Calculated properties

According to scalar-relativistic r²SCAN, the Hg + Hg system (two neutral atoms in free space) (lowest electronic state found, spin-unrestricted) has a net number of unpaired spins (0.45 Å apart) of 2, a net number of unpaired spins (0.6 Å apart) of 2, a net number of unpaired spins (0.7 Å apart) of 2, a net number of unpaired spins (0.8 Å apart) of 2, a net number of unpaired spins (0.9 Å apart) of 2 and a net number of unpaired spins (1 Å apart) of 2. At the transition-state theory on r²SCAN+rVV10 level, the reaction O-H* + HfCp(OMe)3 → O-Hf(C5H5)(OMe)2* + MeOH (HfCp(OMe)3 = (cyclopentadienyl)trimethoxohafnium) at a full inhibitor layer of acetic acid (bound by AcOH + OH* → C2H3O2* + H2O; 3.4 per nm²), less one molecule per cell, on amorphous SiO2 with 4.1 OH per nm² (1.45 nm² cell, gas at 10 Pa) (remark: not checked against measurements; one patch of a glass that a learned potential made; the slab has a lower form; with estimated vibrations) shows a log10 of the net rate per site in s⁻¹, ignoring competing reactions (150 °C) of 2.3, a log10 of the net rate per site in s⁻¹, ignoring competing reactions (250 °C) of 0.9 and a log10 of the net rate per site in s⁻¹, ignoring competing reactions (350 °C) of 0.0. According to r²SCAN+rVV10, 6-atom Ir cluster on the Cu(111) surface (unreacted with the surface) (remark: this method missed its lab check; a larger cell may hold a lower, longer shape) has an energy of the heaped or upright form less the flat-lying form of 1.62 eV. According to r²SCAN+rVV10//rev-vdW-DF2, the reaction N(CH3)2* → CH3NCH2* + H* on Si-terminated ZrSi2(021) (axes c < a < b) (remark: the same calculation in rev-vdW-DF2 missed its lab check) has an activation barrier from the adsorbed reactant of 1.40 eV.